Simulation summary

Au$_{2}$Zn$_{2}$In(100) surface (space group #127), 11.7 Å thin film / r2SCAN meta-GGA / E$_{surf}$: 0.74 J/m2
CaLaPd2As2 (space group P-3m1), (11-20) surface, 4.3 Å film / HSE06 hybrid DFT / calculated E$_{g}$: 0.00 eV
CsMg$_{2}$Cd$_{2}$As$_{3}$ (space group #47), Ga incorporated on the Cd sublattice (GaCd), 1 out of 8 / MACE-MPA-0 (machine-learned potential) / energy of substitution: 0.15 eV
Si$_{2}$CN$_{4}$ (space group #41), Ni incorporated on the Si sublattice (NiSi), Ni doping level: 12.5% / DD-r2SCANH / calculated maximum bandgap in the neighbourhood of the Fermi energy: 2.267 eV / calculated energy of the lowest unoccupied state relative to the highest occupied state: 1.541 eV / total spin moment per cell: 4 μB / largest local magnetic moment (spin contribution): 2.050 μB
Nb$_{3}$MoAl$_{4}$ (space group #107) / SevenNet-l3i5 (machine-learned potential) / Hill-averaged shear modulus G$_{H}$: 45.72 GPa / E$_{VRH}$: 124.2 GPa / maximum phonon frequency at Γ (simulation cell): 349.2 1/cm / ΔH$_{mix}$ relative to MoAl (P4/nmm) and NbAl (P4/nmm): -17.96 meV/atom / Poisson's ratio (Voigt–Reuss–Hill average): 0.359 / longitudinal sound speed in the polycrystalline material: 5.862 km/s
YPd$_{2}$Ga (space group #62) / PET-OMAD-S (machine-learned potential) / atomic volume: 17.7 Å³ per atom
ScHfTi$_{2}$Sb$_{2}$(100) surface (space group #107), 5.9 Å thin film / SevenNet-l3i5 (machine-learned potential) / E$_{surf}$: 1.23 J/m2
TiV2NiSi2 (space group R-3m), (11-20) surface, 5.5 Å film / DFT (PBEsol) / density of states within about 0.2 eV of the Fermi energy: 1.050 states/eV per atom / DOS spin polarization near E$_{F}$: 13.48 % / largest local magnetic moment (spin contribution): 1.819 μB
RhPtCu$_{2}$ (space group #8), Fe incorporated on the Pt sublattice (FePt), 1 out of 9 / r2SCAN meta-GGA / unit-cell parameter a: 4.623 Å / lattice parameter b: 2.668 Å / c: 8.694 Å / mean dopant–neighbour distance over the 12 closest atoms: 2.644 Å / relative variation of the volume per atom: -0.563 %
CdZn$_{4}$S$_{2}$Te$_{3}$ (space group #160) / PET-OMAD-S (machine-learned potential) / Hill-averaged shear modulus G$_{H}$: 22.35 GPa / E$_{VRH}$: 58.94 GPa / second-order elastic constant C$_{11}$: 89.80 GPa / second-order elastic constant C$_{12}$: 38.39 GPa / second-order elastic constant C$_{13}$: 32.94 GPa / second-order elastic constant C$_{33}$: 99.03 GPa
Sr2Pt3Zn4In (space group C222) / DFT (PBEsol) / unit-cell parameter a: 5.875 Å / lattice parameter b: 5.911 Å / c: 11.40 Å
SrSnS2 (space group Pmn21), (100) surface, 6.2 Å film / r2SCAN meta-GGA (remark: doubtful: it includes the strain energy of another functional's geometry) / E$_{surf}$: 0.80 J/m2
ZrCoSi$_{3}$(100) surface (space group #65), 3.8 Å thin film / r2SCAN meta-GGA / total magnetic moment per atom: 0.35 μ_B/atom
LiAl4InS4Se4 (space group P-42m) / PET-OMAD-S (machine-learned potential) / Hill-averaged shear modulus G$_{H}$: 17.49 GPa / E$_{VRH}$: 44.89 GPa / second-order elastic constant C$_{11}$: 60.28 GPa / second-order elastic constant C$_{12}$: 48.19 GPa / second-order elastic constant C$_{13}$: 19.42 GPa / second-order elastic constant C$_{33}$: 38.83 GPa
W2Mo8AlNi (space group P-1) / WC / density of states within about 0.4 eV of the Fermi energy: 0.860 states/eV per atom
K$_{2}$MgGeS$_{4}$(100) surface (space group #5), 7.1 Å thin film / rMS-RPBEl / electron affinity χ: 1.35 eV
LaYS$_{3}$(100) surface (space group #11), 15.6 Å thin film / HSE06 hybrid DFT / average distance from each atom to its closest neighbor: 2.716 Å / height difference between the highest and lowest nuclei in the film: 14.08 Å / shortest interatomic distance d$_{min}$: 2.576 Å
Li2BaSiSSe3 (space group Cm) / DFT-LDA / electron effective mass: 0.39 m0
ZrTiCu (space group P4/nmm), (100) surface, 4.6 Å film / r2SCAN+rVV10 / E$_{surf}$: 2.31 J/m2
V$_{3}$CrSe$_{8}$ (space group #166) / SCAN+rVV10 / density of states within about 0.4 eV of the Fermi energy: 0.493 states/eV per atom / DOS spin polarization near E$_{F}$: 74.60 % / largest local magnetic moment (spin contribution): 2.906 μB
γ-TiAl (space group P4/mmm), Hf substituting for Ti, 1 in 16 / SOGGA / energy of substitution: 0.19 eV
NaH$_{4}$AsO$_{5}$ (space group #11), Mo incorporated on the As sublattice (MoAs), 1 out of 4 / DFT-LDA (remark: doubtful) / calculated maximum bandgap in the neighbourhood of the Fermi energy: 3.104 eV
SiC(010) surface (space group #8), 5.9 Å thin film / non-SCC DFTB (tight binding) / E$_{surf}$: 0.51 J/m2; vs experiment: SiC (hexagonal, P63mc): mean surface energy 3 J/m²
Mg$_{2}$Ga$_{2}$Al$_{3}$(100) surface (space group #12), 14.2 Å thin film / PET-OMat-S (machine-learned potential) / E$_{surf}$: 0.63 J/m2
HfRuSi(010) surface (space group #62), 8.1 Å thin film / mBEEF / electron work function: 4.54 eV
Mg3Zn5S5Te3 (space group P3m1), Sb substituting for S (site 5 of 5), 1 in 15 / r2SCAN+D3(BJ)-ATM (remark: doubtful: the moment doesn't fit the electron count, so bands are partly filled on this k-mesh) / calculated maximum bandgap in the neighbourhood of the Fermi energy: 0.858 eV / calculated energy of the lowest unoccupied state relative to the highest occupied state: 0.000 eV
Na$_{2}$HSI (space group #11), neutral Na monovacancy (VNa) (7-fold site), 40-atom supercell, elemental reference states / r2SCAN meta-GGA / energy of formation: 3.92 eV
HfCuGe$_{2}$ (space group #129) / DFT (PBEsol) / density of states within about 0.4 eV of the Fermi energy: 0.362 states/eV per atom
LiAg$_{3}$I$_{4}$ (space group #121), neutral Li self-interstitial (Li$_\text{i}$), cell size N$_{atoms}$ = 32 / AM05 / calculated maximum bandgap in the neighbourhood of the Fermi energy: 1.877 eV / calculated energy of the lowest unoccupied state relative to the highest occupied state: 0.000 eV
Ti$_{4}$CuBi$_{2}$ (space group #15), neutral Bi monovacancy (VBi), 28-atom supercell, elemental reference states / r2SCAN meta-GGA / energy of formation: 3.03 eV
Ta4Mo (space group I4/m), (100) surface, 18.2 Å film / OFR2 / calculated E$_{g}$: 0.00 eV
Ra$_{2}$LaOsO$_{6}$(110) surface (space group #225), 9.1 Å thin film / r2SCAN meta-GGA (remark: not the ground state) / E$_{surf}$: 1.31 J/m2